Q: What does DFT-r2SCAN give for Sc2PtGa3 in No. 69?
A: The average QTAIM charge of Sc is 1.57 e, the average QTAIM charge of Pt is -1.77 e and the average QTAIM charge of Ga is -0.45 e.

Task: estimate the DFT-r2SCAN result for Ti4MoBi in No. 12.
Answer: average QTAIM charge of Ti 0.65 e, average QTAIM charge of Mo -1.37 e and average QTAIM charge of Bi -1.23 e

Q: What does r²SCAN+U give for clinopyroxene NaFeGe2O6?
A: The average QTAIM charge of Na is 0.89 e, the average QTAIM charge of Fe is 1.99 e, the average QTAIM charge of Ge is 2.50 e and the average QTAIM charge of O is -1.31 e.

Q: What does DFT-r2SCAN give for TiRhSi in No. 11?
A: The average QTAIM charge of Ti is 1.46 e, the average QTAIM charge of Rh is -1.22 e and the average QTAIM charge of Si is -0.24 e.

Task: estimate the DFT-r2SCAN result for La6In5Ge in No. 65.
Answer: average QTAIM charge of La 1.18 e, average QTAIM charge of In -1.10 e and average QTAIM charge of Ge -1.57 e

Q: What does r²SCAN+rVV10 give for C14H16BrNO4 in P21?
A: The average QTAIM charge of C is 0.35 e, the average QTAIM charge of H is 0.08 e, the average QTAIM charge of O is -1.20 e, the average QTAIM charge of N is -1.37 e and the average QTAIM charge of Br is -0.09 e.

Task: estimate the r²SCAN+rVV10 result for Cs2Pu3Se6 in No. 12.
Answer: average QTAIM charge of Cs 0.80 e, average QTAIM charge of Pu 1.79 e and average QTAIM charge of Se -1.16 e

Task: estimate the r²SCAN+rVV10 result for TlSrIn2Br5 in No. 36.
Answer: average QTAIM charge of Tl 0.66 e, average QTAIM charge of Sr 1.58 e, average QTAIM charge of In 0.73 e and average QTAIM charge of Br -0.74 e

Q: What does DFT-r2SCAN give for Mn2CuZn9 in No. 2?
A: The average QTAIM charge of Mn is 0.35 e, the average QTAIM charge of Cu is -0.23 e and the average QTAIM charge of Zn is -0.05 e.

Task: estimate the DFT-r2SCAN result for NbCoAu in No. 63.
Answer: average QTAIM charge of Nb 1.21 e, average QTAIM charge of Co -0.59 e and average QTAIM charge of Au -0.62 e

Task: estimate the DFT-r2SCAN result for Co4Ni in No. 87.
Answer: average QTAIM charge of Co 0.05 e and average QTAIM charge of Ni -0.20 e

Task: estimate the DFT-r2SCAN result for HfZr3Zn2 in P4/mmm.
Answer: average QTAIM charge of Hf 0.04 e, average QTAIM charge of Zr 0.73 e and average QTAIM charge of Zn -1.11 e

Q: What does DFT-r2SCAN give for Zr2Ir3Si in No. 166?
A: The average QTAIM charge of Zr is 1.70 e, the average QTAIM charge of Ir is -1.39 e and the average QTAIM charge of Si is 0.76 e.

Q: What does r²SCAN+U give for BaCo(CO3)2 in No. 2?
A: The average QTAIM charge of Ba is 1.70 e, the average QTAIM charge of Co is 1.52 e, the average QTAIM charge of C is 2.36 e and the average QTAIM charge of O is -1.32 e.

Task: estimate the DFT-r2SCAN result for FePdGa2 in No. 123.
Answer: average QTAIM charge of Fe -0.07 e, average QTAIM charge of Pd -0.54 e and average QTAIM charge of Ga 0.31 e

Q: What does r²SCAN+rVV10 give for AgCuSbTe3 in No. 11?
A: The average QTAIM charge of Ag is 0.17 e, the average QTAIM charge of Cu is 0.15 e, the average QTAIM charge of Sb is 0.52 e and the average QTAIM charge of Te is -0.28 e.

Q: What does r²SCAN+U+rVV10 give for HgFe2Cl6 in No. 14?
A: The average QTAIM charge of Hg is 0.57 e, the average QTAIM charge of Fe is 1.50 e and the average QTAIM charge of Cl is -0.59 e.

Task: estimate the DFT-r2SCAN result for K3NbO(PO4)2 in No. 14.
Answer: average QTAIM charge of K 0.88 e, average QTAIM charge of Nb 2.89 e, average QTAIM charge of P 3.86 e and average QTAIM charge of O -1.47 e

Q: What does DFT-r2SCAN give for ZrCo2RuB in No. 123?
A: The average QTAIM charge of Zr is 1.72 e, the average QTAIM charge of Co is -0.27 e, the average QTAIM charge of Ru is -0.73 e and the average QTAIM charge of B is -0.45 e.

Task: estimate the r²SCAN+rVV10 result for Ta(O2)F5 in Imm2.
Answer: average QTAIM charge of Ta 3.25 e, average QTAIM charge of O 0.00 e and average QTAIM charge of F -0.65 e

Q: What does r²SCAN+rVV10 give for C13H16AgBrN2 in P-1?
A: The average QTAIM charge of Ag is 0.40 e, the average QTAIM charge of C is 0.16 e, the average QTAIM charge of N is -1.35 e, the average QTAIM charge of H is 0.05 e and the average QTAIM charge of Br is -0.60 e.

Task: estimate the DFT-r2SCAN result for LaCo2Sn2 in No. 129.
Answer: average QTAIM charge of La 1.52 e, average QTAIM charge of Co -0.36 e and average QTAIM charge of Sn -0.40 e

Q: What does DFT-r2SCAN give for Sr2LaIrO6 in No. 148?
A: The average QTAIM charge of Sr is 1.62 e, the average QTAIM charge of La is 2.07 e, the average QTAIM charge of Ir is 2.06 e and the average QTAIM charge of O is -1.23 e.

Task: estimate the DFT-r2SCAN result for K3HF2 in Immm.
Answer: average QTAIM charge of K 0.84 e, average QTAIM charge of H -0.76 e and average QTAIM charge of F -0.88 e